Calculated properties

With PBEsol, we obtain for Cs2NaZnF6 (Fm-3m) (-0.5% biaxial strain in the (111) plane) an atomic volume of 16.3 Å³ per atom.
With HSE06, we obtain for rocksaline MgN2W an effective mass of electrons of 0.42 m_0.
With PBEsol, we obtain for Al4CoNbNi2 (P4/mmm, no. 123) an enthalpy of formation of -0.44 eV per atom.
With PET-OMAD-S (machine-learned potential), we obtain for Cu2La2PbSn (P-6m2, no. 187) (-1.6% (0001) biaxial strain) a strain energy of 5.156 meV atom⁻¹ and a mean in-plane normal stress in the tension-positive convention of -2.179 GPa.